Calculated properties

Rb₂NpSnSe₄ [P2/m, #10] was studied in r2SCAN+rVV10, where its mean Bader basin volume (Rb) equals 28.8 Å³, its mean Bader basin volume (Np) equals 21.1 Å³, its mean Bader basin volume (Sn) equals 24.1 Å³ and its mean Bader basin volume (Se) equals 37.2 Å³. CeU₂O₆ [Immm, #71] was studied in r2SCAN+U, where its mean Bader basin volume (Ce) equals 15.4 Å³, its mean Bader basin volume (U) equals 15.8 Å³ and its mean Bader basin volume (O) equals 12.5 Å³.